First-principles data

According to transition-state theory with Eckart tunneling on PBE0-D3(BJ)//ωB97X-D3(BJ), the gas-phase abstraction TaCl5 + GeH3 → TaCl4 + GeH3Cl (remark: not checked against measurements; overstated, as the saddle lies below the reactants; strong spin-orbit coupling is left out) has a base-10 logarithm of the limiting high-pressure rate constant k$_∞$ in cm³ molecule⁻¹ s⁻¹ at 100 °C of -10.0, a base-10 logarithm of the limiting high-pressure rate constant k$_∞$ in cm³ molecule⁻¹ s⁻¹ at 200 °C of -10.7, a base-10 logarithm of the limiting high-pressure rate constant k$_∞$ in cm³ molecule⁻¹ s⁻¹ at 300 °C of -11.1 and a base-10 logarithm of the limiting high-pressure rate constant k$_∞$ in cm³ molecule⁻¹ s⁻¹ at 400 °C of -11.5.
At the DFT (r2SCAN) level, a Ga atom (bonded to 4 O; 3.70 Å from the defect) at an O vacancy (charge 0; the missing O was bonded to 3 Ga; nearest metals Ga at 1.4 Å, Ga at 1.6 Å, Ga at 2.3 Å, In at 3.2 Å and In at 3.7 Å) in indium gallium oxide (amorphous, 1 In per 2 Ga) (remark: not checked against measurements; a learned potential made the glass; includes a lasting rearrangement of the glass; with the core hole its sign may differ) shows a Ga 1s binding energy shift in the initial-state approximation, relative to the Ga mean in the pristine film of 0.39 eV and a defect-induced initial-state shift in the Ga 1s binding energy of the same atom of 0.01 eV.
At the ωB97M-V/SMD//B3LYP-D4 level, the first intermediate in the aqueous cleavage of the Si-O bond of Si(OH)2F-OSi(OH)3 (a cluster model of SiO2) by water (2 further explicit waters, in pure water, associative path; at this point: adduct) shows a Si–O(leaving group) Wiberg bond index of 0.68, a partial charge on the central Si from IAO population analysis of 1.94 e and an IAO atomic charge on the departing O atom of -1.03 e.
According to HSE06 on r2SCAN+rVV10 geometries, RP-structured Sr$_4$Hf$_3$O$_{10}$ ((001) film at -2% biaxial strain, space group P21/c) (remark: not checked against measurements; the Ruddlesden-Popper cell can't hold tilts that may lower it) has a calculated bandgap energy of 5.91 eV.
According to PBEsol (partly with r2SCAN force constants) + T-matrix and Boltzmann transport, a manganese dopant on a zinc site (MnZn) in zinc(II) oxide (neutral, 5 unpaired electrons, averaged over directions) (remark: the same calculation in r2SCAN missed its lab check; leaves out scattering by the defect's spin or reorientation) has a critical defect concentration for a 10% drop in κ$_L$ at room temperature of 1.1e+20 cm^-3.
According to DFT (r2SCAN), an In atom (bonded to 5 O; to 6 O without the defect; 2.36 Å from the defect) at an O vacancy (charge +2; the missing O was bonded to 4 In; nearest metals In at 2.0 Å, In at 2.3 Å, In at 2.3 Å, In at 2.4 Å and Ga at 3.8 Å) in amorphous mixed oxide of indium, gallium and zinc in the atomic proportions 2:3:1 (remark: not checked against measurements; a learned potential made the glass; includes a lasting rearrangement of the glass; without the cell's charged background, about 0.2 eV higher per unit of positive charge; with the core hole its sign may differ) has an In 1s binding energy shift in the initial-state approximation, relative to the In mean in the pristine film of 0.13 eV and a defect-induced initial-state shift in the In 1s binding energy of the same atom of -0.02 eV.
At the PBE0-D3(BJ)//ωB97X-D3(BJ) level, the gas-phase dissociative ionization e⁻ + PdCpH → PdCp⁺ + H + 2 e⁻ (remark: not checked against measurements) shows a thermodynamic threshold (T = 0 K) of 9.21 eV.
According to r2SCAN on r2SCAN+rVV10 geometries, the reaction Hf-O + NH3 → Hf-NH2 + H-O of one molecule with one Hf-O bond in amorphous phase of Hf$_2$Si$_2$O$_5$N$_2$ (at one 1.89 Å bond picked as typical, with the attacked Hf bonded to 3 O and 2 N, and the leaving O to 1 Si and 1 Hf at an angle of 157° to the bond) (remark: the same calculation in r2SCAN+rVV10 missed its lab check on reaction energies; a learned potential made the glass; the search is unsure in glasses with a metal; the attacked bond doesn't fully break) has a Δ$_r$E relative to the infinitely separated molecule and glass, negative if exoergic of 1.41 eV.
According to DFT (r2SCAN), an O atom (bonded to 1 In and 3 Zn; 3.67 Å from the defect) at interstitial H (charge +1; as a hydroxyl; nearest metals Zn at 2.2 Å, Zn at 2.3 Å, Zn at 2.5 Å, Zn at 2.8 Å and Zn at 2.9 Å) in indium zinc oxide (amorphous, 1 In per 5 Zn) (remark: not checked against measurements; a learned potential made the glass; without the cell's charged background, about 0.2 eV higher per unit of positive charge; with the core hole its sign may differ) has an O 1s binding energy shift in the initial-state approximation, relative to the O mean in the pristine film of 0.50 eV and a defect-induced initial-state shift in the O 1s binding energy of the same atom of 0.03 eV.
At the PBEsol on HSE06 geometries level, a nitrogen–vacancy defect pair (NO–VO) in C-type yttria (charge 0, spin 1/2, about C1 symmetry, nucleus: Y with 5 O at 2.18 to 2.27 Å, 4.21 Å from the atom with the most spin) shows a Voronoi atomic spin population ρ of 0.190 electrons.
At the RPBE level, W substituting for Al at the coincidence interface of Al3Sc(111) with O-terminated α-quartz SiO2(0001) (one solute atom per 0.87 nm², matched at 3:4 surface cells, rotated by 30°, SiO2 strained by 1.7% and 1.7%) (remark: the same calculation in r2SCAN missed its lab check; an idealized interface, with no sites tried inside the SiO2; the partner has distorted; a lower structure may exist; the conductor would break within itself first; the fracture surfaces are metastable; the bare oxygen-rich face may have a lower form) shows a solute-induced change in the work of separation per solute atom in the Rice-Wang model, solute on the Al$_3$Sc side after fracture (negative = embrittling) of 0.25 eV.
According to r2SCAN molecular dynamics, a recoiling F atom in aluminium fluoride (α-AlF3 structure, bonded to 2 Al, 176-atom cell at 0 K, kicked along [-0.74 -0.26 1 0.58], 97° from pointing at a bonded neighbour, on a line that passes 0.1 Å from the F atom 2.9 Å ahead) (remark: not checked against measurements) has a threshold displacement energy for any permanent damage of 23.7 eV and a displacement threshold T$_d$ for generating any Frenkel pair of 23.7 eV.
At the RPBE level, a normal Si-Si linkage near the interface of Si-lattice-matched strained Si$_{0.5}$Ge$_{0.5}$(001) with SiO$_2$ (1.6 Å into the Si0.5Ge0.5 from interface 1, total charge 0, reaction: Si-Si + NH3 → Si-NH2 + H-Si) (remark: one path at one site in one model; an end point may not be fully relaxed; the start differs between HSE06 and r2SCAN; not checked against measurements) shows an E$_{TS}$ − E$_{IS}$ of 2.43 eV and an E$_{FS}$ − E$_{IS}$ of 0.91 eV.
According to PBEsol ΔSCF on r2SCAN+rVV10 geometries, an N atom (in C6H18N3Zr; bonded to 2 C and Zr; one of 2 alike) of the adsorbed product of the step O-Zr(NEtMe)3* + NH3 → O-Zr(NH2)(NEtMe)2* + HNEtMe (earlier: Zr(NEtMe)4 binds at O-H and loses NEtMe as HNEtMe) on (101) face of alpha-cristobalite SiO$_2$ carrying 4.9 hydroxyls per square nanometre as single silanols (coverage 0.61 per nm²) (remark: not checked against measurements; the product may have lower forms) has a N 1s core-level shift (CLS) referenced to N bonded to 2 C and Zr in a free Zr(NMeEt)4 molecule of 0.20 eV.
At the r2SCAN + harmonic transition-state theory level, F migration by the interstitial mechanism in Ta5N6 [P63/mcm] (in the slowest direction, within the (001) plane) (remark: not checked against measurements; the real crystal is probably full of vacancies, unlike this ideal one; one saddle of the network is mostly a move of host atoms, with an assumed prefactor; most of the impurity would be trapped at vacancies, so a measured diffusivity would be lower) shows a log10 diffusivity (m²/s, T = 100 °C) of -53.1, a log10 diffusivity (m²/s, T = 400 °C) of -32.5, a log10 diffusivity (m²/s, T = 800 °C) of -22.9, an apparent activation energy of the diffusion coefficient at 400 °C of 3.42 eV and a log10 D$_0$ (D$_0$ in m²/s, T = 400 °C) of -6.8.
At the harmonic transition-state theory on optB88-vdW//rev-vdW-DF2 level, the elementary step CHCHCC* → C$_2$H$_2$* + C2* over Si/Ti-terminated C54-TiSi$_2$(131) with lattice axes ordered a < b < c (remark: the same calculation in rev-vdW-DF2 missed its lab check on barriers) shows a log10 k$_f$(200 °C) in s⁻¹ of -4.9, a log10 k$_f$(300 °C) in s⁻¹ of -1.6, a log10 k$_f$(400 °C) in s⁻¹ of 0.7 and a log₁₀(k_−1/s⁻¹), reverse step, per site with θ = 1 for each reacting adsorbate, T = 300 °C of -1.4.